Calculated properties

formula; space group; case; method; defect formation energy [eV]
GaAl7N4P4; No. 8; neutral antisite Ga on the Al sublattice (GaAl) (site 1 of 7), 48-atom cell, μ_i = μ_i(pure element); r2SCAN meta-GGA; 1.58